| Crystal | Symmetry | System | Theory | Remark | Surface energy per unit area [J/m2] |
|---|---|---|---|---|---|
| Mg3TiNi4 | P4/mmm | (110) surface, 10.5 Å film | PET-OMat-S (machine-learned potential) | - | 1.37 |
| rhombohedral LaSeSrTe(11$\bar{2}$0) slab | R3m | slab thickness = 4.4 Å | DFT-r2SCAN | - | 0.71 |
| trigonal Mg$_2$PbS$_3$(11$\bar{2}$0) slab | P$\bar{3}$m1 | slab thickness = 3.8 Å | r2SCAN+D3(BJ) | doubtful: it includes the strain energy of another functional's geometry | 0.50 |
| tetragonal IrRhW$_2$(110) slab | P4/mmm | slab thickness = 3.9 Å | DFT-PBEsol | - | 3.40 |
| tetragonal AuGaMg$_2$Sr(100) slab | I4mm | slab thickness = 6.6 Å | HSEsol | doubtful: it includes the strain energy of another functional's geometry | 0.88 |
| Zr2ZnN | Cmcm | (100) surface, 8.1 Å film | DFT-HSE06 | doubtful: it includes the strain energy of another functional's geometry | 2.16 |
| InGaP2 | P3m1 | (11-20) surface, 4.0 Å film | DFT-r2SCAN | - | 0.56 |
| Cs2SnBrI3 | Immm | (100) surface, 11.5 Å film | rMS-RPBEl | doubtful: it includes the strain energy of another functional's geometry | 0.02 |
| TiMo11 | Cmmm | (010) surface, 19.9 Å film | vdW-DF3-opt1 | doubtful: it includes the strain energy of another functional's geometry | 3.12 |
| tetragonal ordered Mg$_{0.2}$Cd$_{0.8}$O(001) slab | I4/m | slab thickness = 6.9 Å | DFT-r2SCAN | - | 0.78 |
| tetragonal NbW$_8$(100) slab | I4/mmm | slab thickness = 14.3 Å | DFT-r2SCAN | - | 4.35 |
| rhombohedral Ag$_4$Al$_2$Mg(0001) slab | R$\bar{3}$m | slab thickness = 20.8 Å | DFT-PBEsol | - | 0.81 |
| monoclinic N$_6$Y$_5$Zr(010) slab | C2/m | slab thickness = 5.1 Å | r2SCAN+SOC | doubtful: it includes the strain energy of another functional's geometry | 2.50 |
| orthorhombic TiV$_5$W$_6$(001) slab | Immm | slab thickness = 6.5 Å | PET-OMAD-S (machine-learned potential) | - | 3.14 |
| rhombohedral Cu$_2$NiPd(10$\bar{1}$0) slab | R$\bar{3}$m | slab thickness = 6.7 Å | WC | doubtful: it includes the strain energy of another functional's geometry | 2.23 |
| orthorhombic Ga$_2$Ta$_3$Zr(110) slab | Fmm2 | slab thickness = 8.9 Å | DFT-HSE06 | doubtful: it includes the strain energy of another functional's geometry | 2.40 |
| orthorhombic CrRu$_2$(100) slab | Pnma | slab thickness = 7.7 Å | DFT-r2SCAN | - | 3.14 |
| monoclinic Fr$_2$I$_5$Na$_3$(010) slab | C2/m | slab thickness = 4.9 Å | PET-MAD-S 1.6 (machine-learned potential) | - | 0.16 |
| orthorhombic Bi$_2$Cs$_2$Pd(010) slab | Cmcm | slab thickness = 15.1 Å | r2SCAN+D3(BJ) | - | 0.23 |
| monoclinic ordered InAs$_{0.4}$Sb$_{0.6}$(010) slab | Cm | slab thickness = 4.5 Å | DFT-HSE06 | doubtful: it includes the strain energy of another functional's geometry | 0.36 |
| orthorhombic Al$_2$Mo(001) slab | Cmcm | slab thickness = 11.0 Å | DFT-HSE06 | doubtful: it includes the strain energy of another functional's geometry | 2.48 |
| orthorhombic Cs$_2$Se(010) slab | Fdd2 | slab thickness = 9.6 Å | DFT-HSE06 | doubtful: it includes the strain energy of another functional's geometry | 0.04 |
| rhombohedral Mo$_2$Nb$_3$W$_2$(10$\bar{1}$1) slab | R$\bar{3}$m | slab thickness = 11.5 Å | DFT-PBEsol | - | 3.52 |
| LaCo2 | P6/mmm | (11-20) surface, 7.8 Å film | DFT-r2SCAN | doubtful | 1.41 |
| Co3Pt3Ni2 | Immm | (010) surface, 9.3 Å film | EAM (force field) | - | 2.47 |
| monoclinic GaIn$_3$PSb$_3$(010) slab | Cm | slab thickness = 4.4 Å | DFT-r2SCAN | - | 0.40 |
| monoclinic Co$_4$Ni$_8$Pt(100) slab | C2/m | slab thickness = 7.8 Å | SevenNet-0 (machine-learned potential) | - | 2.36 |
| tetragonal ordered MgSe$_{0.5}$Te$_{0.5}$(110) slab | I$\bar{4}$2d | slab thickness = 13.1 Å | DFT-HSE06 | - | 0.40 |
| Sr2Bi2O2Te3 | C2/m | (010) surface, 8.5 Å film | vdW-DF2 | doubtful: it includes the strain energy of another functional's geometry | 0.48 |
| tetragonal AgAuCl$_6$Fr$_2$(100) slab | I4/mmm | slab thickness = 3.6 Å | DFT-r2SCAN | - | 0.17 |
| monoclinic As$_3$BiSe$_6$(010) slab | P2$_1$/m | slab thickness = 7.7 Å | DFT-r2SCAN | doubtful: it includes the strain energy of another functional's geometry | 0.17 |
| tetragonal Al$_2$CuNiRu(100) slab | I4mm | slab thickness = 5.9 Å | DFT-PBEsol | - | 2.56 |